{"formula": "Si(111) capped by a monolayer of H, one on each topmost Si", "case": "etch step (*Si)GeH2F + HF(g) → *SiH + GeH2F2(g) (HF breaking the last Ge-Si back bond), cell area 1.15 nm²", "xc": "r2SCAN+rVV10", "bond distance of the new Si–H bond in the final state [angstrom]": 1.50}